{"formula": "TiMo₂", "sg": "P6₃/mmc", "xc": "HSE06 hybrid DFT", "elastic constant C33 [GPa]": 307.7, "elastic constant C44 [GPa]": 51.59, "Poisson's ratio (Hill average)": 0.351, "longitudinal speed of sound in a polycrystal [km/s]": 6.216, "transverse speed of sound in a polycrystal [km/s]": 2.982, "elastic Debye temperature [K]": 391.7}
{"formula": "Ti₂S₃Te", "sg": "P3m1", "xc": "r2SCAN+D3(BJ)", "elastic constant C33 [GPa]": 44.90, "elastic constant C44 [GPa]": 12.92, "Poisson's ratio (Hill average)": 0.227}
{"formula": "Lu3ZnN", "sg": "P4/mmm", "xc": "DFT (PBEsol)", "elastic constant C33 [GPa]": 145.0, "elastic constant C44 [GPa]": 72.11, "Poisson's ratio (Hill average)": 0.259, "longitudinal speed of sound in a polycrystal [km/s]": 3.917, "transverse speed of sound in a polycrystal [km/s]": 2.235, "elastic Debye temperature [K]": 279.4}
{"formula": "Ni₂CuIn₂", "sg": "P3m1", "xc": "DFT (PBEsol)", "elastic constant C33 [GPa]": 241.3, "elastic constant C44 [GPa]": 27.44, "Poisson's ratio (Hill average)": 0.357, "longitudinal speed of sound in a polycrystal [km/s]": 4.466, "transverse speed of sound in a polycrystal [km/s]": 2.103, "elastic Debye temperature [K]": 282.1}
{"formula": "LaCoAl₆", "sg": "P4/mmm", "case": "in the LaCoGa₆ lattice", "xc": "HSE06 hybrid DFT", "elastic constant C33 [GPa]": 201.4, "elastic constant C44 [GPa]": 52.61, "Poisson's ratio (Hill average)": 0.253, "longitudinal speed of sound in a polycrystal [km/s]": 6.610, "transverse speed of sound in a polycrystal [km/s]": 3.800, "elastic Debye temperature [K]": 479.4}
{"formula": "AlB2-type TaB₂", "sg": "P6/mmm", "xc": "DFT (PBEsol)", "elastic constant C33 [GPa]": 480.0, "elastic constant C44 [GPa]": 222.7, "Poisson's ratio (Hill average)": 0.229, "longitudinal speed of sound in a polycrystal [km/s]": 6.950, "transverse speed of sound in a polycrystal [km/s]": 4.119, "elastic Debye temperature [K]": 652.2, "lab value": "Debye temperature = 545 K"}
{"formula": "CaTl2Bi2", "sg": "P63/mmc", "xc": "HSE06 hybrid DFT", "elastic constant C33 [GPa]": 46.44, "elastic constant C44 [GPa]": 11.53, "Poisson's ratio (Hill average)": 0.303, "longitudinal speed of sound in a polycrystal [km/s]": 2.430, "transverse speed of sound in a polycrystal [km/s]": 1.292, "elastic Debye temperature [K]": 129.7}
{"formula": "YGaPbSi", "sg": "P4/mmm", "xc": "DFT (PBEsol)", "elastic constant C33 [GPa]": 95.53, "elastic constant C44 [GPa]": 22.63, "Poisson's ratio (Hill average)": 0.312, "longitudinal speed of sound in a polycrystal [km/s]": 3.701, "transverse speed of sound in a polycrystal [km/s]": 1.934, "elastic Debye temperature [K]": 231.7}
{"formula": "AuAlS2", "sg": "P42/m", "xc": "HSE06 hybrid DFT", "elastic constant C33 [GPa]": 61.01, "elastic constant C44 [GPa]": 5.17, "Poisson's ratio (Hill average)": 0.205, "longitudinal speed of sound in a polycrystal [km/s]": 1.993, "transverse speed of sound in a polycrystal [km/s]": 1.213, "elastic Debye temperature [K]": 129.1}
{"formula": "Y₄Zn₂Al", "sg": "R3̄m", "xc": "HSE06 hybrid DFT", "elastic constant C33 [GPa]": 91.99, "elastic constant C44 [GPa]": 26.90, "Poisson's ratio (Hill average)": 0.275, "longitudinal speed of sound in a polycrystal [km/s]": 4.172, "transverse speed of sound in a polycrystal [km/s]": 2.323, "elastic Debye temperature [K]": 261.3}
{"formula": "Sr₄RhAg₃", "sg": "R3̄m", "case": "in the Ca₄RhAg₃ lattice", "xc": "HSE06 hybrid DFT", "elastic constant C33 [GPa]": 99.75, "elastic constant C44 [GPa]": 20.55, "Poisson's ratio (Hill average)": 0.339, "longitudinal speed of sound in a polycrystal [km/s]": 3.744, "transverse speed of sound in a polycrystal [km/s]": 1.849, "elastic Debye temperature [K]": 213.1}
{"formula": "SrLi₄Ge₃", "sg": "P4/mmm", "xc": "DFT (PBEsol)", "elastic constant C33 [GPa]": 45.76, "elastic constant C44 [GPa]": 18.94, "Poisson's ratio (Hill average)": 0.258, "longitudinal speed of sound in a polycrystal [km/s]": 4.058, "transverse speed of sound in a polycrystal [km/s]": 2.319, "elastic Debye temperature [K]": 281.2}
{"formula": "α-AgGaO₂", "xc": "r2SCAN meta-GGA", "elastic constant C33 [GPa]": 449.3, "elastic constant C44 [GPa]": 13.49, "Poisson's ratio (Hill average)": 0.362}
{"formula": "Ti₂WB₂", "sg": "P4/mbm", "xc": "DFT (PBEsol)", "elastic constant C33 [GPa]": 421.1, "elastic constant C44 [GPa]": 188.3, "Poisson's ratio (Hill average)": 0.206, "longitudinal speed of sound in a polycrystal [km/s]": 7.377, "transverse speed of sound in a polycrystal [km/s]": 4.489, "elastic Debye temperature [K]": 658.5}
{"formula": "Nb₂NiAl₃", "sg": "R3̄m", "xc": "DFT (PBEsol)", "elastic constant C33 [GPa]": 317.5, "elastic constant C44 [GPa]": 110.3, "Poisson's ratio (Hill average)": 0.227, "longitudinal speed of sound in a polycrystal [km/s]": 7.194, "transverse speed of sound in a polycrystal [km/s]": 4.277, "elastic Debye temperature [K]": 576.5}
{"formula": "Mg₄PdAg₂", "sg": "R3̄m", "xc": "DFT (PBEsol)", "elastic constant C33 [GPa]": 98.56, "elastic constant C44 [GPa]": 27.67, "Poisson's ratio (Hill average)": 0.311, "longitudinal speed of sound in a polycrystal [km/s]": 4.396, "transverse speed of sound in a polycrystal [km/s]": 2.303, "elastic Debye temperature [K]": 288.4}
{"formula": "LaKSeTe", "sg": "R3m", "case": "on the lattice of LaTlSeTe", "xc": "r2SCAN meta-GGA", "elastic constant C33 [GPa]": 44.91, "elastic constant C44 [GPa]": 19.91, "Poisson's ratio (Hill average)": 0.251, "longitudinal speed of sound in a polycrystal [km/s]": 3.559, "transverse speed of sound in a polycrystal [km/s]": 2.052, "elastic Debye temperature [K]": 206.8}
{"formula": "La₂NOCl", "sg": "P3m1", "xc": "r2SCAN meta-GGA", "elastic constant C33 [GPa]": 88.64, "elastic constant C44 [GPa]": 35.08, "Poisson's ratio (Hill average)": 0.299, "longitudinal speed of sound in a polycrystal [km/s]": 4.603, "transverse speed of sound in a polycrystal [km/s]": 2.465, "elastic Debye temperature [K]": 296.9}
{"formula": "Sc₄AuAg₂In", "sg": "R3̄m", "xc": "HSE06 hybrid DFT", "elastic constant C33 [GPa]": 173.7, "elastic constant C44 [GPa]": 34.59, "Poisson's ratio (Hill average)": 0.307, "longitudinal speed of sound in a polycrystal [km/s]": 4.442, "transverse speed of sound in a polycrystal [km/s]": 2.343, "elastic Debye temperature [K]": 284.6}
{"formula": "TiInCl₆", "sg": "R3̄", "xc": "DFT (PBEsol)", "elastic constant C33 [GPa]": 58.19, "elastic constant C44 [GPa]": 26.01, "Poisson's ratio (Hill average)": 0.197, "longitudinal speed of sound in a polycrystal [km/s]": 3.891, "transverse speed of sound in a polycrystal [km/s]": 2.390, "elastic Debye temperature [K]": 275.1}
{"formula": "Pd₅GeP", "sg": "P4/mmm", "xc": "DFT (PBEsol)", "elastic constant C33 [GPa]": 264.1, "elastic constant C44 [GPa]": 51.48, "Poisson's ratio (Hill average)": 0.366, "longitudinal speed of sound in a polycrystal [km/s]": 5.054, "transverse speed of sound in a polycrystal [km/s]": 2.321, "elastic Debye temperature [K]": 318.7}
{"formula": "Y4Au3Zn", "sg": "P4/mmm", "xc": "DFT (PBEsol)", "elastic constant C33 [GPa]": 126.7, "elastic constant C44 [GPa]": 39.53, "Poisson's ratio (Hill average)": 0.322, "longitudinal speed of sound in a polycrystal [km/s]": 3.758, "transverse speed of sound in a polycrystal [km/s]": 1.925, "elastic Debye temperature [K]": 228.4}
{"formula": "ReMoP2", "sg": "P63/mmc", "xc": "DFT (PBEsol)", "elastic constant C33 [GPa]": 512.2, "elastic constant C44 [GPa]": 201.8, "Poisson's ratio (Hill average)": 0.276, "longitudinal speed of sound in a polycrystal [km/s]": 6.511, "transverse speed of sound in a polycrystal [km/s]": 3.622, "elastic Debye temperature [K]": 498.1}
{"formula": "Cd₃S₂Se", "sg": "R3m", "xc": "N12", "elastic constant C33 [GPa]": 91.15, "elastic constant C44 [GPa]": 13.57, "Poisson's ratio (Hill average)": 0.359, "longitudinal speed of sound in a polycrystal [km/s]": 3.907, "transverse speed of sound in a polycrystal [km/s]": 1.833, "elastic Debye temperature [K]": 207.3}